Q: What does PET-MAD corrected by r2SCAN, by classical dynamics give for La2O7Pb4 (space group C2/m) (element: O, temperature: 1200, vacancies: 2) (remark: from a line fitted to a curved Arrhenius plot)?
A: The Arrhenius activation energy of oxygen diffusivity with 2% of oxygen sites unoccupied from MD simulations using a DFT-corrected machine-learning potential is 0.85 eV.

Q: What does PET-MAD corrected by r2SCAN+U, by classical dynamics give for anatase (O2Ti) (element: O, temperature: 1200, vacancies: 2) (remark: from a line fitted to a curved Arrhenius plot)?
A: The Arrhenius activation energy of oxygen diffusivity with 2% of oxygen sites unoccupied from MD simulations using a DFT-corrected machine-learning potential is -0.01 eV.